Relaxed structures from a DFT study of an O vacancy near the interface of SiO2 on the polar faces of Al0.25Ga0.75N

They can include metastable forms and reference structures, such as a clean host or a free molecule. Learned potentials proposed many of the starting structures, and made any amorphous part.

A reaction's end (Al20Ga59H8N75O72Si33), relaxed in r2SCAN:
267
Lattice="11.4786 0 0 -0.4415 11.4701 0 0.8757 -0.6175 24.9292" pbc="T T T"
N 8.524 7.179 0.51
N 2.339 8.842 0.46
N 4.671 11.077 0.587
N 9.452 4.16 0.688
N 6.281 4.901 0.75
N 3.339 5.723 0.73
N 0.202 6.447 0.721
N 5.453 7.951 0.696
N 1.931 0.427 0.886
N 10.427 1.135 0.931
N 7.278 1.915 0.865
N 4.186 2.701 0.948
N 1.085 3.401 0.856
N 10.798 9.57 0.857
N 7.833 10.348 0.863
Ga 10.338 7.719 1.241
Ga 4.137 9.319 1.226
Ga 3.798 0.857 1.318
Ga 8.076 5.405 1.26
Ga 1.966 7.039 1.277
Ga 7.26 8.533 1.315
Al 1.1 10.075 1.289
Ga 6.836 0.1 1.356
Ga 9.069 2.397 1.41
Ga 2.841 3.978 1.431
Ga 11.203 4.702 1.351
Al 5.067 6.186 1.381
Al 0.645 1.666 1.468
Ga 5.962 3.178 1.5
Al 9.538 10.864 1.451
N 8.109 5.458 3.246
N 10.348 7.736 3.22
N 4.179 9.245 3.232
N 1.173 9.997 3.208
N 6.846 0.104 3.308
N 3.8 0.867 3.293
N 0.698 1.659 3.33
N 11.243 4.702 3.295
N 5.08 6.234 3.284
N 2.045 7.03 3.261
N 7.231 8.499 3.265
N 9.522 10.81 3.322
N 9.05 2.416 3.355
N 5.984 3.215 3.411
N 2.883 4.009 3.365
Ga 2.024 0.341 3.882
Ga 10.401 1.139 3.943
Ga 4.199 2.666 3.949
Ga 9.467 4.221 3.933
Al 6.396 4.985 3.917
Al 3.334 5.764 3.907
Ga 0.24 6.497 3.878
Ga 8.591 7.233 3.891
Al 5.498 8.005 3.872
Al 2.458 8.777 3.889
Ga 10.858 9.515 3.874
Ga 7.738 10.291 3.916
Ga 4.649 11.036 3.929
Ga 7.287 1.888 3.972
Ga 1.107 3.449 3.955
N 2.036 0.355 5.828
N 6.425 4.979 5.81
N 3.322 5.779 5.807
N 8.626 7.257 5.844
N 5.513 8.046 5.789
N 2.506 8.761 5.819
N 10.874 9.53 5.824
N 10.419 1.132 5.879
N 7.293 1.853 5.909
N 4.214 2.665 5.889
N 1.092 3.464 5.887
N 9.54 4.229 5.881
N 0.289 6.472 5.85
N 7.726 10.33 5.87
N 4.701 11.025 5.901
Al 2.026 7.01 6.431
Al 6.876 0.103 6.488
Ga 3.796 0.857 6.483
Ga 0.723 1.64 6.48
Ga 9.08 2.414 6.472
Ga 6.001 3.196 6.495
Ga 2.884 3.981 6.451
Al 11.283 4.725 6.457
Ga 8.176 5.477 6.517
Ga 5.108 6.249 6.478
Ga 10.408 7.754 6.463
Ga 7.292 8.528 6.48
Al 4.241 9.274 6.466
Ga 1.16 10.048 6.468
Ga 9.531 10.8 6.458
N 11.301 4.714 8.34
N 2.05 7.005 8.34
N 6.903 0.122 8.387
N 3.793 0.901 8.44
N 0.788 1.603 8.424
N 9.095 2.401 8.396
N 2.941 3.952 8.381
N 10.405 7.78 8.408
N 7.287 8.505 8.438
N 4.307 9.251 8.402
N 1.193 10.111 8.434
N 9.559 10.794 8.396
N 5.991 3.225 8.452
N 8.145 5.455 8.47
N 5.18 6.234 8.456
Al 4.232 2.696 8.941
Ga 10.449 1.129 8.975
Ga 1.159 3.441 9.007
Ga 9.541 4.19 9.019
Ga 3.389 5.722 9.033
Ga 0.253 6.497 8.985
Ga 2.494 8.79 8.964
Ga 7.789 10.299 9.036
Ga 4.708 11.096 9.018
Al 2.085 0.379 9.078
Ga 7.331 1.912 9.058
Al 6.431 4.952 9.13
Ga 8.647 7.248 9.096
Al 5.593 7.974 9.058
Ga 10.897 9.55 9.071
N 4.205 2.735 10.772
N 10.481 1.168 10.883
N 1.141 3.407 10.932
N 9.567 4.128 10.926
N 0.313 6.548 10.922
N 2.122 0.398 11.023
N 7.38 1.905 11.027
N 3.334 5.774 11.003
N 8.672 7.235 11.031
N 5.562 8.002 10.995
N 2.557 8.76 10.96
N 10.946 9.58 11.028
N 7.85 10.303 10.975
N 4.718 11.053 11.03
N 6.417 4.926 11.099
Al 2.034 7.019 11.291
Al 4.29 9.284 11.284
Al 0.748 1.656 11.505
Al 9.158 2.394 11.55
Ga 11.325 4.718 11.541
Ga 9.613 10.874 11.5
Ga 3.924 1.009 11.559
Ga 5.927 3.074 11.576
Ga 2.889 3.94 11.628
Ga 8.265 5.41 11.643
Ga 6.974 0.11 11.677
Ga 7.368 8.519 11.67
Ga 1.236 10.065 11.697
Ga 5.091 6.215 11.809
Ga 10.448 7.777 11.755
O 5.052 1.863 13.012
H 2.939 3.874 13.144
O 0.562 1.489 13.213
O 9.391 2.084 13.235
O 11.375 5.126 13.302
H 10.459 7.893 13.279
O 7.154 -0.152 13.438
H 10.269 -0.245 13.354
O 8.672 5.154 13.373
O 1.477 9.55 13.428
O 7.183 8.677 13.462
O 4.923 6.11 13.633
Si 10.597 1.244 13.86
Si 10.05 5.184 14.206
Si 7.156 10.043 14.333
O 3.17 7.782 14.518
Si 5.08 2.22 14.622
O 3.633 10.375 14.639
O 6.257 3.36 14.71
Si 2.453 9.244 14.663
Si 4.02 6.439 14.936
H 8.486 10.301 14.899
O 3.613 2.733 15.076
O 10.096 3.95 15.247
O 2.902 5.27 15.213
O 9.999 6.502 15.182
O 5.446 0.953 15.543
O 10.712 1.411 15.459
O 6.071 9.961 15.55
O 1.076 3.3 15.784
Si 2.622 3.785 15.814
O 7.616 5.548 15.819
Si 4.736 10.84 15.753
Si 6.974 4.05 16.004
Si 11.007 2.918 16.061
O 1.721 9.315 16.082
Si 8.812 6.593 16.26
O 4.872 6.62 16.353
O 8.434 8.169 16.487
O 10.71 9.592 16.644
O 7.987 2.984 16.667
O 5.764 4.27 17.064
O 4.168 10.568 17.239
Si 0.698 9.313 17.307
Si 9.24 9.337 17.286
O 2.973 3.778 17.372
O 8.337 10.671 17.48
O 10.449 2.931 17.594
Si 5.426 5.746 17.646
O 9.316 6.094 17.721
Si 8.868 2.88 18.03
O 0.777 7.867 18.055
O 1.112 10.493 18.362
O 6.776 6.227 18.464
O 6.558 -0.222 18.822
Si 8.141 -0.061 18.796
O 8.562 1.492 18.779
Si 2.995 4.563 18.762
O 4.268 5.575 18.762
O 9.63 8.899 18.806
Si 4.537 10.99 18.758
Si 8.274 5.699 18.901
O 8.398 4.08 19.031
O 1.667 5.471 18.953
O 4.238 0.928 19.076
Si 1.21 6.974 19.338
O 3.123 3.376 19.842
O 4.114 9.773 19.754
Si 1.388 -0.451 19.899
Si 3.382 1.811 20.137
O 2.475 7.687 20.05
O 8.291 10.697 20.136
O 1.925 1.058 20.164
Si 9.64 9.816 20.151
O 8.761 6.387 20.277
O 10.859 10.877 20.27
O 11.43 6.814 20.354
Si 3.04 9.042 20.723
O 1.79 10.063 20.897
Si 10.007 7.078 21.05
O 9.758 8.669 21.271
O 4.271 1.868 21.49
O 5.817 -0.242 22.046
O 3.586 8.651 22.21
Si 5.245 1.163 22.555
O 10.021 6.445 22.565
O 5.376 4.21 23.228
O 6.129 8.655 23.159
O 6.444 1.952 23.325
O 11.493 4.303 23.273
O 1.547 7.324 23.285
O 10.252 1.914 23.386
O 8.801 4.082 23.395
O 2.778 4.705 23.36
O 7.389 6.255 23.422
O 1.595 0.878 23.507
Ga 6.049 10.403 23.5
O 8.242 -0.556 23.565
O 4.68 6.63 23.555
O 8.714 8.333 23.633
Si 2.714 8.375 23.569
O 10.373 10.337 23.61
O 4.175 0.635 23.735
Ga 7.037 3.717 23.721
Ga 1.214 5.575 23.692
Si 8.94 6.746 23.717
O 2.035 9.863 23.722
Si 10.242 3.461 23.798
Si 6.153 7.259 23.849
Ga 11.327 0.581 23.877
Si 4.229 5.087 23.858
Si 8.899 9.867 24.018
Si 2.76 -0.053 24.056
H 8.126 1.265 24.769
H 1.99 2.773 24.76
H 11.621 9.044 24.765
H 5.155 2.117 24.862

A reaction's end (Al20Ga59H8N75O72Si33), relaxed in r2SCAN:
267
Lattice="11.4786 0 0 -0.4415 11.4701 0 0.8757 -0.6175 24.9292" pbc="T T T"
N 2.292 8.835 0.448
N 8.489 7.171 0.492
N 4.617 11.057 0.584
N 9.396 4.152 0.684
N 6.233 4.891 0.747
N 3.288 5.714 0.724
N 0.154 6.443 0.705
N 5.416 7.928 0.687
N 1.028 3.392 0.848
N 10.749 9.561 0.845
N 7.78 10.32 0.841
N 1.873 0.412 0.864
N 10.368 1.129 0.928
N 7.217 1.901 0.867
N 4.125 2.694 0.952
Ga 10.287 7.71 1.234
Ga 4.088 9.296 1.217
Ga 6.786 0.08 1.347
Ga 3.739 0.845 1.306
Ga 11.148 4.697 1.338
Ga 8.023 5.402 1.254
Ga 1.914 7.029 1.27
Ga 7.213 8.512 1.306
Al 1.046 10.063 1.282
Ga 9.006 2.388 1.404
Ga 2.779 3.972 1.43
Al 5.013 6.171 1.379
Al 9.48 10.852 1.436
Al 0.588 1.654 1.456
Ga 5.901 3.168 1.5
N 8.026 5.452 3.242
N 10.269 7.722 3.213
N 4.1 9.228 3.22
N 1.097 9.985 3.2
N 6.766 0.09 3.298
N 3.721 0.857 3.282
N 0.622 1.647 3.319
N 8.967 2.408 3.348
N 11.164 4.692 3.283
N 4.999 6.222 3.281
N 1.968 7.015 3.259
N 7.152 8.487 3.256
N 9.439 10.797 3.31
N 5.899 3.211 3.413
N 2.802 4.001 3.363
Ga 1.945 0.33 3.875
Ga 10.319 1.128 3.926
Ga 4.112 2.655 3.949
Ga 1.025 3.439 3.946
Ga 9.385 4.216 3.92
Al 6.311 4.981 3.924
Al 3.257 5.751 3.914
Ga 0.159 6.483 3.875
Ga 8.507 7.225 3.889
Al 5.416 7.992 3.868
Al 2.378 8.763 3.884
Ga 10.778 9.503 3.862
Ga 7.654 10.277 3.912
Ga 4.564 11.023 3.918
Ga 7.2 1.877 3.96
N 1.934 0.344 5.82
N 6.315 4.983 5.821
N 3.228 5.762 5.819
N 8.514 7.253 5.843
N 5.405 8.035 5.782
N 2.402 8.744 5.813
N 10.773 9.516 5.811
N 10.313 1.122 5.862
N 7.177 1.848 5.894
N 4.101 2.654 5.891
N 0.989 3.451 5.876
N 9.435 4.228 5.867
N 0.184 6.453 5.851
N 7.613 10.317 5.869
N 4.586 11.013 5.886
Ga 8.966 2.413 6.436
Al 1.923 6.99 6.427
Ga 10.296 7.742 6.449
Ga 9.425 10.786 6.434
Al 6.752 0.098 6.474
Ga 3.69 0.845 6.489
Ga 0.618 1.629 6.464
Ga 5.885 3.196 6.489
Ga 2.77 3.966 6.467
Al 11.178 4.699 6.456
Ga 8.072 5.472 6.518
Ga 5.004 6.258 6.514
Ga 7.167 8.513 6.492
Al 4.135 9.261 6.465
Ga 1.058 10.037 6.455
N 11.179 4.663 8.344
N 1.928 6.973 8.33
N 6.743 0.124 8.366
N 3.658 0.891 8.45
N 0.653 1.583 8.406
N 8.953 2.408 8.35
N 5.847 3.241 8.443
N 2.795 3.928 8.407
N 10.269 7.761 8.394
N 4.176 9.24 8.387
N 1.071 10.101 8.423
N 9.436 10.776 8.372
N 8.025 5.458 8.472
N 5.054 6.265 8.516
N 7.127 8.494 8.457
Ga 10.3 1.136 8.911
Ga 0.118 6.461 8.937
Ga 2.379 8.766 8.943
Ga 7.192 1.922 9.014
Al 4.103 2.684 8.951
Ga 9.404 4.177 9.019
Ga 3.268 5.694 9.047
Ga 10.781 9.524 9.03
Ga 7.64 10.301 8.972
Ga 4.556 11.055 9.045
Al 1.944 0.374 9.07
Ga 1.021 3.384 9.062
Al 6.311 4.962 9.139
Ga 8.502 7.255 9.107
Al 5.43 8.027 9.181
N 10.271 1.169 10.8
N 4.066 2.732 10.788
N 9.417 4.115 10.932
N 0.155 6.479 10.856
N 2.359 8.693 10.89
N 7.69 10.336 10.885
N 1.961 0.389 11.046
N 7.232 1.935 10.958
N 0.971 3.276 11.023
N 3.202 5.728 11.038
N 10.824 9.554 11.018
N 4.536 11.04 11.034
N 6.307 4.943 11.099
N 8.519 7.266 11.051
Al 1.87 6.954 11.208
N 5.379 8.113 11.199
Ga 9.473 10.856 11.349
Ga 6.799 0.139 11.547
Ga 3.795 1.007 11.53
Al 8.991 2.376 11.544
Ga 11.188 4.669 11.52
Al 0.473 1.494 11.606
Ga 5.804 3.093 11.577
Ga 1.15 10.042 11.599
Ga 2.733 3.889 11.671
Ga 8.149 5.424 11.661
Ga 10.319 7.732 11.712
Al 3.954 9.355 11.698
Ga 4.984 6.234 11.814
Ga 7.282 8.622 11.753
O 5.061 1.968 13.031
O 11.407 0.62 13.087
O 2.775 9.761 13.14
O 9.237 2.076 13.231
H 2.796 3.784 13.19
H 10.547 7.768 13.221
O 7.022 -0.001 13.313
O 11.398 5.135 13.257
O 8.697 5.289 13.374
O 7.939 9.188 13.407
O 5.016 6.033 13.639
H 11.536 9.341 13.793
H 0.221 10.071 13.862
Si 10.05 0.91 14.018
Si 7.713 10.645 14.119
Si 10.089 5.236 14.179
Si 5.208 2.249 14.644
O 3.266 7.664 14.622
Si 3.073 9.257 14.703
O 6.392 3.387 14.767
O 4.497 9.95 14.942
Si 4.156 6.342 14.968
O 3.737 2.697 15.153
O 10.136 3.974 15.183
O 3.02 5.21 15.25
O 10.124 6.534 15.184
O 10.642 1.435 15.445
O 5.592 0.982 15.553
O 1.154 3.224 15.632
O 6.979 10.512 15.588
Si 2.687 3.73 15.816
O 7.777 5.567 15.899
O 1.968 9.549 15.855
Si 5.426 10.894 15.868
Si 11.065 2.927 15.957
Si 7.135 4.053 16.06
O 5.068 6.583 16.328
Si 8.975 6.648 16.298
O 8.672 8.247 16.536
O 10.969 9.631 16.647
O 8.138 2.979 16.736
O 5.93 4.258 17.132
Si 1.018 9.381 17.178
O 2.938 3.764 17.392
Si 9.519 9.372 17.359
O 4.92 10.558 17.361
O 10.638 3.046 17.532
O 8.665 10.727 17.639
Si 5.603 5.755 17.656
O 9.493 6.157 17.752
O 1.112 7.92 17.922
Si 9.093 2.946 18.06
O 1.463 10.526 18.257
O 6.935 6.257 18.489
Si 3.136 4.597 18.741
O 4.389 5.63 18.703
Si 5.406 -0.469 18.914
O 8.922 1.573 18.872
Si 8.447 5.757 18.926
O 9.928 8.896 18.859
Si 8.51 0.023 18.963
O 1.839 5.529 18.995
O 4.516 0.878 19.124
O 8.601 4.143 19.056
O 6.935 -0.079 19.172
Si 1.403 7.056 19.292
Si 1.714 -0.375 19.778
O 3.431 3.426 19.802
O 4.483 9.714 19.8
O 2.121 1.179 19.965
O 2.621 7.811 20.038
Si 3.609 1.848 20.076
Si 9.987 9.827 20.197
O 11.223 10.858 20.208
O 8.918 6.478 20.29
O 11.591 6.877 20.28
O 8.688 10.767 20.275
Si 3.298 9.106 20.731
O 2.187 10.278 20.828
Si 10.199 7.11 21.062
O 10.061 8.702 21.335
O 4.353 1.893 21.506
O 5.793 -0.264 22.081
O 3.66 8.661 22.259
Si 5.256 1.151 22.595
O 10.109 6.445 22.571
O 5.344 4.167 23.241
O 1.556 7.31 23.238
O 6.161 8.628 23.155
O 11.484 4.267 23.286
O 2.752 4.699 23.344
O 6.456 1.925 23.374
O 10.198 1.909 23.381
O 8.78 4.097 23.38
O 7.402 6.247 23.398
O 1.551 0.878 23.493
O 4.686 6.597 23.538
Ga 6.02 10.365 23.523
O 8.206 -0.568 23.564
O 8.742 8.323 23.568
Si 2.698 8.379 23.554
O 10.342 10.344 23.614
O 4.135 0.645 23.734
Ga 7.019 3.709 23.729
Ga 1.188 5.571 23.679
Si 8.959 6.736 23.679
O 1.999 9.86 23.671
Si 10.208 3.454 23.796
Si 6.152 7.229 23.838
Ga 11.284 0.588 23.875
Si 4.203 5.067 23.85
Si 2.718 -0.059 24.032
Si 8.868 9.852 23.996
H 8.053 1.257 24.771
H 1.935 2.765 24.751
H 11.57 9.037 24.753
H 5.091 2.123 24.867

A reaction's end (Al20Ga59H8N75O72Si33), relaxed in r2SCAN:
267
Lattice="11.4786 0 0 -0.4415 11.4701 0 0.8757 -0.6175 24.9292" pbc="T T T"
N 8.526 7.176 0.509
N 2.34 8.839 0.461
N 4.672 11.074 0.586
N 9.453 4.157 0.688
N 6.282 4.899 0.75
N 3.341 5.72 0.73
N 0.204 6.444 0.721
N 5.455 7.948 0.696
N 1.932 0.424 0.886
N 10.428 1.133 0.931
N 7.279 1.912 0.865
N 4.188 2.698 0.948
N 1.087 3.397 0.856
N 10.799 9.567 0.857
N 7.835 10.345 0.862
Ga 10.34 7.715 1.24
Ga 4.138 9.316 1.226
Ga 3.8 0.854 1.317
Ga 11.205 4.699 1.35
Ga 8.078 5.402 1.26
Ga 1.968 7.036 1.277
Ga 7.262 8.53 1.315
Al 1.101 10.072 1.289
Ga 6.837 0.097 1.355
Ga 9.07 2.394 1.41
Ga 2.843 3.975 1.43
Al 5.069 6.183 1.381
Al 0.646 1.662 1.468
Ga 5.963 3.175 1.5
Al 9.54 10.861 1.451
N 8.11 5.455 3.246
N 10.349 7.732 3.22
N 4.18 9.242 3.232
N 1.175 9.993 3.208
N 6.847 0.102 3.308
N 3.801 0.864 3.293
N 0.699 1.656 3.331
N 11.245 4.699 3.295
N 5.081 6.231 3.284
N 2.046 7.027 3.261
N 7.232 8.496 3.265
N 9.523 10.807 3.322
N 9.051 2.414 3.354
N 5.985 3.212 3.411
N 2.884 4.006 3.365
Ga 2.025 0.338 3.882
Ga 10.402 1.136 3.943
Ga 4.2 2.663 3.949
Ga 9.469 4.218 3.933
Al 6.397 4.982 3.917
Al 3.336 5.761 3.906
Ga 0.242 6.494 3.877
Ga 8.592 7.23 3.891
Al 5.499 8.002 3.872
Al 2.46 8.774 3.89
Ga 10.86 9.512 3.874
Ga 7.739 10.289 3.915
Ga 4.651 11.033 3.929
Ga 7.288 1.885 3.972
Ga 1.108 3.446 3.955
N 2.038 0.353 5.829
N 6.426 4.976 5.81
N 3.323 5.776 5.807
N 8.628 7.254 5.844
N 5.514 8.043 5.789
N 2.507 8.758 5.819
N 10.876 9.527 5.824
N 10.42 1.13 5.879
N 7.295 1.851 5.909
N 4.215 2.662 5.889
N 1.093 3.462 5.887
N 9.542 4.226 5.881
N 0.291 6.47 5.85
N 7.727 10.328 5.87
N 4.702 11.022 5.901
Al 2.028 7.008 6.431
Al 6.877 0.101 6.488
Ga 3.798 0.855 6.483
Ga 0.724 1.638 6.479
Ga 9.081 2.412 6.472
Ga 6.003 3.193 6.495
Ga 2.886 3.978 6.45
Al 11.285 4.723 6.456
Ga 8.177 5.474 6.517
Ga 5.109 6.247 6.478
Ga 10.409 7.752 6.463
Ga 7.293 8.526 6.48
Al 4.242 9.271 6.466
Ga 1.161 10.046 6.468
Ga 9.533 10.797 6.458
N 11.302 4.712 8.339
N 2.051 7.003 8.339
N 6.904 0.119 8.388
N 3.795 0.899 8.44
N 0.789 1.601 8.424
N 9.097 2.399 8.396
N 2.942 3.95 8.381
N 10.406 7.778 8.408
N 7.289 8.503 8.438
N 4.308 9.249 8.403
N 1.194 10.109 8.434
N 9.56 10.792 8.396
N 5.992 3.223 8.453
N 8.147 5.452 8.47
N 5.182 6.232 8.456
Al 4.234 2.693 8.941
Ga 10.451 1.127 8.975
Ga 1.161 3.439 9.007
Ga 9.543 4.187 9.019
Ga 3.391 5.72 9.033
Ga 0.255 6.495 8.984
Ga 2.496 8.788 8.964
Ga 7.79 10.296 9.036
Ga 4.71 11.094 9.019
Al 2.086 0.376 9.078
Ga 7.333 1.91 9.058
Al 6.433 4.95 9.13
Ga 8.649 7.246 9.096
Al 5.595 7.972 9.058
Ga 10.898 9.548 9.071
N 4.207 2.733 10.772
N 10.483 1.167 10.883
N 1.143 3.406 10.931
N 9.569 4.126 10.926
N 0.315 6.547 10.921
N 2.124 0.396 11.023
N 7.382 1.903 11.027
N 3.336 5.772 11.003
N 8.674 7.234 11.031
N 5.564 8.001 10.995
N 2.558 8.758 10.962
N 10.948 9.579 11.028
N 7.852 10.301 10.976
N 4.72 11.051 11.031
N 6.42 4.925 11.098
Al 2.035 7.017 11.291
Al 4.292 9.282 11.284
Al 0.75 1.654 11.505
Al 9.16 2.392 11.55
Ga 11.328 4.717 11.54
Ga 9.615 10.872 11.5
Ga 3.926 1.007 11.56
Ga 5.929 3.072 11.576
Ga 2.89 3.939 11.628
Ga 8.268 5.409 11.643
Ga 6.976 0.108 11.677
Ga 7.37 8.518 11.671
Ga 1.238 10.065 11.698
Ga 5.094 6.213 11.808
Ga 10.45 7.776 11.755
O 5.056 1.864 13.012
H 2.94 3.873 13.144
O 0.565 1.489 13.212
O 9.394 2.082 13.236
O 11.381 5.127 13.3
H 10.464 7.895 13.278
O 7.157 -0.152 13.438
H 10.274 -0.245 13.356
O 8.678 5.157 13.373
O 1.48 9.555 13.431
O 7.181 8.677 13.462
O 4.929 6.108 13.632
Si 10.601 1.244 13.861
Si 10.056 5.186 14.205
Si 7.158 10.042 14.333
O 3.179 7.786 14.509
Si 5.086 2.224 14.622
O 3.638 10.381 14.64
O 6.264 3.364 14.708
Si 2.46 9.247 14.662
Si 4.026 6.442 14.934
H 8.49 10.298 14.896
O 3.621 2.739 15.077
O 10.102 3.951 15.245
O 2.906 5.275 15.213
O 10.007 6.504 15.181
O 5.451 0.958 15.544
O 10.718 1.413 15.46
O 6.075 9.965 15.552
O 1.082 3.303 15.783
Si 2.627 3.79 15.814
O 7.623 5.553 15.818
Si 4.74 10.844 15.755
Si 6.98 4.055 16.002
Si 11.013 2.921 16.06
O 1.733 9.311 16.084
O 4.878 6.627 16.35
Si 8.819 6.597 16.259
O 8.444 8.173 16.486
O 10.722 9.592 16.642
O 7.993 2.99 16.666
O 5.769 4.276 17.06
O 4.171 10.574 17.241
Si 0.709 9.312 17.307
Si 9.252 9.34 17.285
O 2.976 3.785 17.372
O 8.352 10.676 17.478
O 10.455 2.935 17.593
Si 5.432 5.753 17.643
O 9.323 6.098 17.72
Si 8.873 2.884 18.029
O 0.785 7.866 18.056
O 1.122 10.492 18.363
O 6.783 6.233 18.46
O 6.569 -0.228 18.816
Si 8.152 -0.058 18.793
O 8.564 1.496 18.777
Si 3.004 4.568 18.763
O 4.274 5.583 18.759
O 9.642 8.903 18.806
Si 4.547 10.991 18.759
Si 8.28 5.703 18.899
O 8.403 4.085 19.03
O 1.675 5.473 18.961
O 4.255 0.931 19.082
Si 1.217 6.977 19.342
O 3.14 3.38 19.841
O 4.124 9.773 19.755
Si 1.399 -0.447 19.898
Si 3.392 1.814 20.137
O 2.479 7.692 20.055
O 8.303 10.703 20.135
O 1.933 1.064 20.156
Si 9.65 9.819 20.152
O 8.765 6.393 20.275
O 10.871 10.879 20.272
O 11.435 6.817 20.355
Si 3.049 9.047 20.725
O 1.803 10.073 20.899
Si 10.012 7.08 21.05
O 9.764 8.672 21.271
O 4.272 1.869 21.497
O 5.821 -0.242 22.045
O 3.592 8.655 22.214
Si 5.247 1.161 22.558
O 10.024 6.445 22.564
O 5.379 4.209 23.226
O 6.134 8.652 23.157
O 6.444 1.949 23.331
O 11.494 4.301 23.273
O 1.552 7.32 23.283
O 10.254 1.912 23.386
O 8.803 4.08 23.394
O 2.781 4.702 23.359
O 7.392 6.252 23.422
O 1.597 0.876 23.506
Ga 6.051 10.399 23.498
O 8.243 -0.559 23.564
O 4.681 6.628 23.555
O 8.717 8.33 23.632
Si 2.716 8.373 23.569
O 10.375 10.335 23.611
O 4.178 0.628 23.736
Ga 7.039 3.716 23.722
Ga 1.217 5.572 23.692
Si 8.943 6.744 23.717
O 2.033 9.859 23.723
Si 10.244 3.459 23.798
Si 6.155 7.256 23.848
Ga 11.33 0.579 23.877
Si 4.232 5.084 23.857
Si 8.901 9.864 24.017
Si 2.761 -0.057 24.056
H 8.127 1.263 24.769
H 1.99 2.768 24.76
H 11.623 9.041 24.765
H 5.158 2.114 24.862
